Computed values

Compound	Space group	System	experiment	Theory	Remark	γ_surf [J/m²]
In3Pt2(10-10) surface	P-3m1, no. 164	t_film = 3.9 Å	-	PBEsol	-	1.33
Y3Co	Pnma	(001) surface, 15.4 Å film	-	MACE-MPA-0 (machine-learned potential)	-	0.95
SnZnCu2SeTe3(010) surface	Cm, no. 8	t_film = 4.2 Å	-	GAM	doubtful: it includes the strain energy of another functional's geometry	0.22
La3Cu	Pnma	(100) surface, 10.5 Å film	-	HISS	doubtful: it includes the strain energy of another functional's geometry	0.81
Cu3Ir2(10-11) surface	R-3m, no. 166	t_film = 9.2 Å	-	r²SCAN+SOC	doubtful: it includes the strain energy of another functional's geometry	2.31
In2Ti5Sb(100) surface	I4/mmm, no. 139	t_film = 8.3 Å	-	HSE06	doubtful: it includes the strain energy of another functional's geometry	1.52
RhAsP(001) surface	P21/c, no. 14	t_film = 5.5 Å	-	optB86b-vdW	doubtful: it includes the strain energy of another functional's geometry	1.43
Rh2SrSiAs(100) surface	I4mm, no. 107	t_film = 8.2 Å	-	r²SCAN+D3(BJ)	-	1.47
Co2IrSc4(10-11) surface	R-3m, no. 166	t_film = 11.2 Å	-	optPBE-vdW	doubtful: it includes the strain energy of another functional's geometry	1.65
Zr3N2(11-20) surface	R3m, no. 160	t_film = 6.4 Å	-	r²SCAN+SOC	doubtful: it includes the strain energy of another functional's geometry	2.21
Ga4PdSc5(101) surface	P4/mmm, no. 123	t_film = 13.0 Å	-	PBEsol	-	1.63
V3B2(101) surface	P4/mbm, no. 127	t_film = 7.9 Å	-	PBEsol	-	4.20
Al2Ga2NP3(11-20) surface	P3m1, no. 156	t_film = 3.7 Å	-	PBEsol	-	0.48
W2Sc2C3(001) surface	C2/m, no. 12	t_film = 5.2 Å	-	r²SCAN+SOC	doubtful: it includes the strain energy of another functional's geometry	2.29
Ag	Fm-3m	(311) surface, 15.9 Å film	Ag (Fm-3m): mean surface energy 1.12 J/m² (solid at melting point)	PBEsol	-	1.20
Pb2Pt(100) surface	I4/mcm, no. 140	t_film = 13.9 Å	-	rev-vdW-DF2	doubtful: it includes the strain energy of another functional's geometry	0.60